Computed values

chalcopyrite MgSnAs2 (I-42d, no. 122), (110) face, 6.5 Å film by SevenNet-0 (machine-learned potential) -> surface energy 0.49 J/m2
Al1 Ga1 In1 N3 (P3m1, no. 156), (11-20) face, 9.9 Å film by PBE+D3 (remark: doubtful: it includes the strain energy of another functional's geometry) -> surface energy 1.65 J/m2
Co2Cu3 (Immm), (001) surface, 12.6 Å film by PBEsol -> surface energy 3.26 J/m2
full-Heusler NbFe2Al, (110) face, 4.2 Å film by PBE (remark: doubtful) -> surface energy 2.49 J/m2